DFT results

* Ti2N2O (C2/m): SevenNet-l3i5 (machine-learned potential) V/N 11.0 Å3/atom
* rhombohedral silver indium telluride (R3m): PBEsol θ_D from the mean sound velocity 139.2 K; vs experiment: AgInTe2 (I-42d): Debye temperature 155.9 K (extrapolated to 0 K)
* Sn2Ge3 (Imma): GFN1-xTB (tight binding) (remark: without LO-TO splitting) highest phonon wavenumber at q = 0 (without LO–TO splitting) 229 cm-1
* Mo2PtNi (Pmmm): BEEF-vdW average DOS within approximately ±0.2 eV of the Fermi level 0.876 states/eV per atom, average electron speed at the Fermi level 3.492 10⁵ m/s
* tetragonal MnHg₃Se₄ (P4̄2m): HISS calculated band gap 0.97 eV
* cubic W₃Hg (Pm3̄n), at the lattice parameters of Ta₃Hg: HISS calculated band gap 0.00 eV
* trigonal Al₅BN₆ (P31m), +2% uniaxial strain parallel to [0001]: PBEsol lowest zone-center optical phonon frequency (negative if imaginary) 247.5 cm-1, lattice thermal conductivity at 300 K, averaged over x, y and z 113.6 W/m·K, lattice thermal conductivity perpendicular to the c axis at 300 K 112.0 W/m·K, lattice thermal conductivity κ_L along c at 300 K 116.8 W/m·K, Tr(κ_L)/3 at 300 K with zero isotopic mass variance 114.2 W/m·K
* Cs2AgAlCl6 (Fm-3m): r2SCAN+D3(BJ) (remark: without LO-TO splitting) highest phonon wavenumber at q = 0 (without LO–TO splitting) 316 cm-1
* tetragonal ZrTi₂CuCd₂ (I4/mmm): AM05 (remark: doubtful: it includes the strain energy of another functional's geometry) enthalpy of formation -0.03 eV per atom
* cubic magnesium hexafluorogermanate (Fm3̄m): SOGGA (remark: doubtful) hole effective mass (harmonic mean over directions) 2.724 m_e
* tetragonal PtAl₄Ga (P4/mmm): optB88-vdW V/N 18.2 Å3/atom
* Li2CaMgBr4Cl2 (P1), +2% uniaxial strain along [010]: PET-MAD-S 1.6+D3(BJ) (machine-learned potential) V/N 24.3 Å3/atom